DFT results

1. hcp Os, neutral hydrogen in an interstitial position, 36-atom simulation cell, with respect to the elemental phases: PET-MAD-S 1.6 (machine-learned potential) formation energy 1.11 eV
2. InGaMgO$_4$ (space group R3m, no. 160), neutral magnesium vacancy defect, 28-atom simulation cell, with respect to the elemental phases: PBE formation energy 8.81 eV